Formula & Space group & Theory & Result \\
\hline
Y2InGe2 & P4/mbm & r²SCAN & mean atomic volume 22.8 Å^3/atom \\
monoclinic Mg₂CdTe₃ & No. 9 & r²SCANh & formation energy from the elements -0.94 eV atom⁻¹ \\